Q: What does r2SCAN give for NaCoMnSe3 [P21/m]?
A: The magnitude of e²qQ/h at the Co site is 38.5 MHz, the highest nuclear quadrupole resonance frequency of cobalt is 7.90 MHz, the V_zz at the Mn nucleus is 1.41 ×10²¹ V/m², the electric field gradient asymmetry η at the manganese nucleus is 0.49, the magnitude of e²qQ/h at the Mn site is 11.3 MHz and the highest nuclear quadrupole resonance frequency of manganese is 3.24 MHz.

Q: What does r2SCAN give for NbNi2Ru [P4/mmm]?
A: The magnitude of e²qQ/h at the Ni site is 9.52 MHz, the highest nuclear quadrupole resonance frequency of nickel is 4.77 MHz, the V_zz at the Ru nucleus is -7.17 ×10²¹ V/m², the electric field gradient asymmetry η at the ruthenium nucleus is 0.00, the magnitude of e²qQ/h at the Ru site is 79.8 MHz and the highest nuclear quadrupole resonance frequency of ruthenium is 23.9 MHz.

Task: estimate the r2SCAN result for CaGa₂P₂ [R3̄m].
Answer: magnitude of e²qQ/h at the Ga site 26.6 MHz, highest nuclear quadrupole resonance frequency of gallium 13.3 MHz, V_zz at the P nucleus -3.47 ×10²¹ V/m² and electric field gradient asymmetry η at the phosphorus nucleus 0.00

Task: estimate the r2SCAN result for SrMg2Au2 [P4/mmm].
Answer: magnitude of e²qQ/h at the Mg site 6.49 MHz and highest nuclear quadrupole resonance frequency of magnesium 1.84 MHz